Calculated properties

Compound	Space group	System	Functional	Remark	Result
tetragonal CaZn11	I4_1/amd	substitutional Ag on the Zn site (AgZn) (site 1 of 3), site fraction 1/22	HSE	-	substitution energy -0.2 eV
triclinic In7P2As2Sb3	P1	neutral vacant In site (VIn) (site 6 of 7), 28-atom host supercell	MS-B86bl	-	calculated gap between filled and empty levels 0.000 eV
orthorhombic Ba3SnCl2	Immm	(001) face, film thickness 13.7 Å	HSE03	-	calculated smallest direct gap 0.395 eV
cubic La4As3N	Pm-3m	-	r²SCAN	-	formation energy -1.5 eV/atom
hexagonal TaW2MoP4	P-6m2	-	r2SCAN+SOC	-	density of states within about 0.2 eV of the Fermi level 0.390 states/eV per atom
tetragonal CsCdAs	P4/nmm	(100) face, film thickness 9.2 Å	r2SCAN+rVV10	-	calculated band gap 0.7 eV
CrB-type nickel monoboride	-	-	PBEsol+DMFT	-	largest lasting moment of a d shell in the paramagnet 0.038 μB; largest instantaneous moment of a d shell 1.054 μB; mass enhancement of the quasiparticles 1.166
trigonal TiWCN	P3	substitutional vanadium on the Ti site (site 3 of 3), site fraction 1/9	PET-OMAD-S (machine-learned potential)	-	substitution energy 0.7 eV
monoclinic Ta2CrS6	C2/m	-	PBEsol+SOC	-	density of states within about 0.2 eV of the Fermi level 0.315 states/eV per atom; largest spin moment on one atom 2.441 μB; largest orbital moment on one atom, in size 0.017 μB
orthorhombic Sr2HfTe4	Pbam	(010) face, film thickness 13.1 Å	HSE	-	calculated band gap 1.4 eV
orthorhombic TaNbMoAl9	Fmm2	substitutional Ge on the Al site (GeAl) (next to 8 Al, 2 Nb and 2 Ta), site fraction 1/27	r²SCAN	-	lattice constant a 5.403 Å; lattice constant b 8.446 Å; lattice constant c 16.22 Å; mean distance from the doped site to its 12 nearest neighbours 2.818 Å; change in volume per atom -0.013 %
tetragonal Rb2CdCl2Br2	I4/mmm	-	BEEF-vdW	doubtful	hole mass (harmonic mean over directions) 5.755 m_e